Calculated properties

We ran r²SCAN shifted to the HSE06 gap on calcium indium phosphide (CaIn2P2) [#194] and found that its calculated absorption onset relative to the band gap is 0.38 eV, its photon energy hν at the 10 per micron onset of direct absorption is 2.67 eV, its linear absorption coefficient (direct transitions, 589 nm) is 2.8 per μm and its ideal solar cell efficiency η (thickness L = 0.5 μm, direct absorption) is 22.1 %.